{"compound": "single Ru adatom on a pseudomorphic Ir overlayer two atomic layers thick on Ru(0001)", "method": "r²SCAN+rVV10", "remark": "not checked against measurements; the program warned about an electronic state; functionals disagree on its spin; the added element's arrangement is assumed", "Ea for hopping along the fast-diffusion direction [eV]": 0.304}
{"compound": "a single Ir adatom on Cu(110)", "method": "RPBE", "remark": "the same calculation in r2SCAN+rVV10 missed its lab check on barriers; the adatom is metastable, as it's lower once it enters or rearranges the surface", "Ea for hopping along the fast-diffusion direction [eV]": 0.483, "hopping diffusion barrier along the second easiest direction [eV]": 2.204, "adatom–substrate atom exchange barrier [eV]": 0.242}
{"compound": "a single P adatom on Mo(110)", "method": "r²SCAN+rVV10", "remark": "this method missed its lab check on barriers", "Ea for hopping along the fast-diffusion direction [eV]": 0.866}